LAK on r2SCAN geometries gives an O atom (bonded to 2 In and 1 Ga; 3.68 Å from the defect) at an O vacancy (charge +2; the missing O was bonded to 1 In, 1 Ga and 1 Zn; nearest metals In at 2.6 Å, Zn at 2.9 Å and Zn at 3.4 Å) in low-density a-InGaZnO4 model with ρ = 5.24 g·cm⁻³ (remark: such values missed their lab check; a learned potential made the glass; includes a lasting rearrangement of the glass) a nuclear quadrupole coupling constant C_Q of ¹⁷O of 4.30 MHz.